Calculated properties

CH3CH2OH adsorbed on Ir(111) precovered with 1.9 (EtCp) per nm², 1.61 nm² cell by RPBE//rev-vdW-DF2 (remark: the same calculation in rev-vdW-DF2 missed its lab check on clean surfaces) => adsorption energy (negative if bound) -0.11 eV
SiH4 adsorbed on Si-terminated PtSi(011) (axes b < a < c) precovered with 6.3 Cl per nm², 1.58 nm² cell by RPBE//rev-vdW-DF2 (remark: the same calculation in rev-vdW-DF2 missed its lab check on clean surfaces) => adsorption energy (negative if bound) 0.22 eV, change in adsorption energy from the clean surface (positive if weaker) 0.10 eV
(CH3)2NNH2 on Rh(111) precovered with C5HF6O2 (hfac) at 1.3 per nm², 1.57 nm² cell, hfac: hexafluoroacetylacetonate by rev-vdW-DF2 (remark: this method missed its lab check on clean surfaces) => adsorption energy (negative if bound) -2.20 eV
CH3* on Si-terminated tetragonal MoSi2(112) with Mo* preadsorbed at 19.4 nm⁻², supercell area of 1.24 nm² by r2SCAN+rVV10//rev-vdW-DF2 (remark: the same calculation in rev-vdW-DF2 missed its lab check on clean surfaces; the surface itself rearranges; the layer rearranges into a lower form than its reference) => adsorption energy (negative if bound) -2.99 eV, change in adsorption energy from the clean surface (positive if weaker) -0.19 eV
Ru(cymene)(chd) adsorbed on Ru(10-15) precovered with 5.9 O per nm², 1.69 nm² cell, chd: 1,3-cyclohexadiene, cymene: p-cymene by rev-vdW-DF2 (remark: this method missed its lab check on clean surfaces; the layer rearranges into a higher form than its reference, and a lower one may exist; an adsorbate's ring lies on the surface, and has nearly left its metal; an adsorbed state may be short-lived; it may split as it lands; the search may have missed a lower arrangement of the layer) => adsorption energy (negative if bound) -3.21 eV, change in adsorption energy from the clean surface (positive if weaker) 2.45 eV
Ti(OiPr)4 adsorbed on bare GaN(10-10), coverage 0.55 per nm², intact by ωB97M-V//r2SCAN+rVV10 (remark: not checked against measurements) => adsorption energy (negative if bound) -4.57 eV
CF2/H-diamond(111) adsorption system (one H per top C atom), adsorbed as the whole molecule, 1.14 per square nanometre by HSE06-D3//r2SCAN+rVV10 (remark: not checked against measurements) => adsorption energy (negative if bound) -0.12 eV
atomic F adsorbed on Ru/Si-terminated CsCl-type RuSi(110) precovered with 14.4 F per nm², supercell area of 0.97 nm² by optB88-vdW//rev-vdW-DF2 (remark: the same calculation in rev-vdW-DF2 missed its lab check on clean surfaces; the surface itself rearranges; the layer rearranges into a lower form than its reference; an adsorbed state may be short-lived; the layer has a lower arrangement that the search missed; the search may have missed a lower arrangement of the layer; may include a further rebuilding of the surface; the layer is metastable) => adsorption energy (negative if bound) -4.23 eV
OH adsorbed on bare tetragonal SrTiO3(001), TiO2-ended, coverage 0.83 per nm², intact by rev-vdW-DF2//r2SCAN+rVV10 (remark: not checked against measurements; a self-trapped state could be lower; the gap nearly closes, so it's sensitive to the cell and method; the real surface's reconstruction is left out) => adsorption energy (negative if bound) -2.39 eV
atomic F adsorbed on Al-terminated γ-TiAl(110) precovered with 17.5 Al per nm², supercell area of 1.37 nm² by optB88-vdW//rev-vdW-DF2 (remark: the same calculation in rev-vdW-DF2 missed its lab check on clean surfaces) => adsorption energy (negative if bound) -5.65 eV, change in adsorption energy from the clean surface (positive if weaker) -0.28 eV
SiF3I adsorbed on the Si-terminated HfSi(210) surface (b < c < a) by RPBE//rev-vdW-DF2 (remark: the same calculation in rev-vdW-DF2 missed its lab check) => adsorption energy (negative if bound) -0.07 eV, formation energy (against HF(g), SiH4(g), HI(g) and H2(g)) -4.05 eV
atomic Cl adsorbed on Al/Co-terminated CoAl(110) precovered with 6.6 Cl per nm², 0.91 nm² cell by optB88-vdW//rev-vdW-DF2 (remark: the same calculation in rev-vdW-DF2 missed its lab check on clean surfaces) => adsorption energy (negative if bound) -2.90 eV, change in adsorption energy from the clean surface (positive if weaker) 0.85 eV
Ti(NMe2)4 adsorbed on Si(111), with one Cl on each top Si atom, coverage 0.87 per nm², intact by RPBE-D3//r2SCAN+rVV10 (remark: not checked against measurements; the gap nearly closes, so it's sensitive to the cell and method) => adsorption energy (negative if bound) -0.54 eV
CH3 adsorbed on Al-terminated RuAl(100) precovered with 13.0 F per nm², supercell area of 1.07 nm² by rev-vdW-DF2 (remark: this method missed its lab check on clean surfaces; the surface itself rearranges; the layer rearranges into a higher form than its reference, and a lower one may exist) => adsorption energy (negative if bound) -1.41 eV, change in adsorption energy from the clean surface (positive if weaker) 0.94 eV
Ti(OiPr)4 adsorbed on hydroxylated wurtzite ZnO(0001), with 5.6 bridging OH per nm², adsorbed as the whole molecule, 0.69 per square nanometre by rev-vdW-DF2//r2SCAN+rVV10 (remark: not checked against measurements; partly dissociated, with a bond stretched by over 18%; the slab has an unscreened polarization field; a bond of the surface opens) => adsorption energy (negative if bound) -2.19 eV
Rh(CH2CHCH2)(CO)2 adsorbed on Al/Rh-terminated RhAl(110) precovered with 4.0 Al(CH3) per nm², 1.01 nm² cell by RPBE//rev-vdW-DF2 (remark: the same calculation in rev-vdW-DF2 missed its lab check on clean surfaces; an adsorbed state may be short-lived) => adsorption energy (negative if bound) -0.42 eV, change in adsorption energy from the clean surface (positive if weaker) 1.04 eV
CpHf(NMe2)3 + clean Al(111) adsorption system, adsorbed as the whole molecule, 0.91 per square nanometre by rev-vdW-DF2 (remark: the same calculation in r2SCAN+rVV10 missed its lab check) => adsorption energy (negative if bound) -0.93 eV
Ta(CH3)3Cl2 adsorbed on Si-terminated TaSi2(10-12) precovered with 13.8 H per nm², supercell area of 1.53 nm² by rev-vdW-DF2 (remark: this method missed its lab check on clean surfaces) => adsorption energy (negative if bound) -0.59 eV
SiH3CH3 adsorbed on the mixed cobalt/silicon-terminated (100) face of CoSi already covered with 3.4 CH2CHCH2 species per square nanometer, supercell area of 1.17 nm² by RPBE//rev-vdW-DF2 (remark: the same calculation in rev-vdW-DF2 missed its lab check on clean surfaces; the layer rearranges into a higher form than its reference, and a lower one may exist) => adsorption energy (negative if bound) 0.56 eV
H2 on anatase TiO2(101) with a fluorinated surface of 5.2 terminal F and 5.2 bridging F per nm², adsorbed as the whole molecule, 0.86 per square nanometre by ωB97M-V//r2SCAN+rVV10 (remark: not checked against measurements) => adsorption energy (negative if bound) -0.07 eV
aminated m-HfO2(001) (3.8 bridging NH2, 3.8 bridging OH per nm²) with adsorbed Si2Cl6, adsorbed as the whole molecule, 0.95 per square nanometre by ωB97M-V//r2SCAN+rVV10 (remark: not checked against measurements; the surface is metastable, as it has a lower form) => adsorption energy (negative if bound) -1.87 eV
NO on an otherwise clean Cu(100) surface, adsorbed as the whole molecule, 0.99 per square nanometre by rev-vdW-DF2 (remark: the same calculation in r2SCAN+rVV10 missed its lab check) => adsorption energy (negative if bound) -1.41 eV
HBr adsorbed on α-cristobalite SiO2(101) with 4.9 NH2 per nm², adsorbed as the whole molecule, 0.61 per square nanometre by rev-vdW-DF2//r2SCAN+rVV10 (remark: not checked against measurements; the surface is metastable, as it has a lower form; at best metastable, as a reacted form is lower in r2SCAN+rVV10) => adsorption energy (negative if bound) -0.39 eV
AlHI2 adsorbed on the Al/Cu-terminated (101) surface of θ-CuAl2 by optB88-vdW//rev-vdW-DF2 (remark: the same calculation in rev-vdW-DF2 missed its lab check) => adsorption energy (negative if bound) -1.76 eV, formation energy (against Al(s), HI(g) and H2(g)) -3.39 eV
HCOOH adsorbed on Mo(110) with a precoverage of 2.7 CH2CHCH2 nm⁻², supercell area of 1.12 nm² by RPBE//rev-vdW-DF2 (remark: the same calculation in rev-vdW-DF2 missed its lab check on clean surfaces) => adsorption energy (negative if bound) -0.34 eV, change in adsorption energy from the clean surface (positive if weaker) 0.34 eV
ScI3 adsorbed on Al/Sc-terminated Al3Sc(111) precovered with 16.4 Al per nm², 1.16 nm² cell by RPBE//rev-vdW-DF2 (remark: the same calculation in rev-vdW-DF2 missed its lab check on clean surfaces; the surface itself rearranges) => adsorption energy (negative if bound) -2.04 eV, change in adsorption energy from the clean surface (positive if weaker) 0.17 eV
HfCp(NMe2)3 adsorbed on bare InP(110), adsorbed as the whole molecule, 0.68 per square nanometre by r2SCAN+rVV10 (remark: this method missed its lab check) => adsorption energy (negative if bound) -1.41 eV
Si2Cl6/Si0.5Ge0.5(100) adsorption system, clean p(2×2) substrate with buckled dimers, adsorbed as the whole molecule, 0.82 per square nanometre by ωB97M-V//r2SCAN+rVV10 (remark: the same calculation in r2SCAN+rVV10 missed its lab check; one random arrangement of the alloy; at best metastable, as a reacted form is lower in r2SCAN+rVV10) => adsorption energy (negative if bound) -0.94 eV
ZnEt2 adsorbed on β-Si3N4(0001) with 6.0 Si-H and 6.0 NH per nm², adsorbed as the whole molecule, 0.67 per square nanometre by ωB97M-V//r2SCAN+rVV10 (remark: not checked against measurements) => adsorption energy (negative if bound) -0.69 eV
H2O2 adsorbed on bare GaAs(110), coverage 0.74 per nm², intact by rev-vdW-DF2//r2SCAN+rVV10 (remark: the same calculation in r2SCAN+rVV10 missed its lab check; at best metastable, as a reacted form is lower in r2SCAN+rVV10) => adsorption energy (negative if bound) -0.76 eV
SiCl4 adsorbed on Si-terminated CoSi2(111) precovered with 16.1 Si per nm², 1.12 nm² cell by rev-vdW-DF2 (remark: this method missed its lab check on clean surfaces) => adsorption energy (negative if bound) -0.37 eV, change in adsorption energy from the clean surface (positive if weaker) 0.03 eV
Al(CH3CH(CH2)CH3)3 adsorbed on Al/Ni-terminated NiAl(110) precovered with 1.8 CH3CH(CH2)CH3 per nm², supercell area of 1.64 nm² by optB88-vdW//rev-vdW-DF2 (remark: the same calculation in rev-vdW-DF2 missed its lab check on clean surfaces; an adsorbed state may be short-lived) => adsorption energy (negative if bound) -1.73 eV